| crystal | symmetry | case | theory | result |
|---|---|---|---|---|
| CaCoCuGe₂ | I-4m2 | - | GGA-PBEsol | D(E) averaged from about 0.4 eV below to about 0.4 eV above EF 0.684 states/eV per atom; spin polarization P close to the Fermi level -11.62 %; highest spin moment of any atom 0.424 Bohr magnetons |
| WPt₁₂Cu₃ | P4/mmm | - | GGA-PBEsol | D(E) averaged from about 0.4 eV below to about 0.4 eV above EF 0.848 states/eV per atom; Hill shear modulus 91.98 GPa; Young's modulus (Voigt–Reuss–Hill average) 247.7 GPa; elastic tensor component C11 358.3 GPa; elastic tensor component C12 219.6 GPa; elastic tensor component C13 229.4 GPa |
| NbTi5O12 | C2/m | neutral Ti vacancy (site 2 of 3), 36-atom cell | r²SCAN | D(E) averaged from about 0.4 eV below to about 0.4 eV above EF 0.376 states/eV per atom |
| Nb₅VIrAu | Pmm2 | - | SOGGA | D(E) averaged from about 0.4 eV below to about 0.4 eV above EF 0.962 states/eV per atom; V₆IrAu–Nb₆IrAu mixing energy (Pm-3 endmembers as reference) 27.33 meV atom⁻¹ |
| Pd₄Cu₃InSn | Cm | - | r2SCAN+rVV10 | D(E) averaged from about 0.4 eV below to about 0.4 eV above EF 0.323 states/eV per atom |
| CrCo₂In | Fm-3m | - | r²SCAN | D(E) averaged from about 0.4 eV below to about 0.4 eV above EF 1.056 states/eV per atom; spin polarization P close to the Fermi level 15.42 %; highest spin moment of any atom 2.208 Bohr magnetons |
| InAu₂Bi | Pm | neutral bismuth vacancy, 24-atom host supercell | r²SCAN | D(E) averaged from about 0.4 eV below to about 0.4 eV above EF 0.382 states/eV per atom |
| Zr₈CuNiGa₂ | P422 | - | r2SCAN+rVV10 | D(E) averaged from about 0.4 eV below to about 0.4 eV above EF 1.147 states/eV per atom; Zr₄NiGa–Zr₄CuGa mixing energy (P4/mcc endmembers as reference) 3.838 meV atom⁻¹ |
| MoCrC2 | P-3m1 | - | r²SCAN | D(E) averaged from about 0.4 eV below to about 0.4 eV above EF 0.484 states/eV per atom |
| LaAg₆Al₂ | P4/mmm | neutral silver vacancy (14-fold site), 36-atom host supercell | GGA-PBEsol | D(E) averaged from about 0.4 eV below to about 0.4 eV above EF 0.460 states/eV per atom |
| Ta₃Mn | P4/mmm | substitutional zirconium on the tantalum site (13-fold site), 1 out of 24 | r²SCAN | D(E) averaged from about 0.4 eV below to about 0.4 eV above EF 0.691 states/eV per atom |
| Ba₂IrO₄ | I4/mmm | - | GGA-PBEsol | D(E) averaged from about 0.4 eV below to about 0.4 eV above EF 0.479 states/eV per atom |